[Boltzmann equation in r2SCAN] PdRhO2 (R-3m): off-diagonal fraction κ_OD/κ_L at room temperature (BTE, r2SCAN) = 0.08 %, mean fractional phonon linewidth at room temperature from r²SCAN Boltzmann transport calculations = 0.42 %
[r²SCAN] Li2ZnGeO4(010) surface (Pc): ionisation energy = 6.45 eV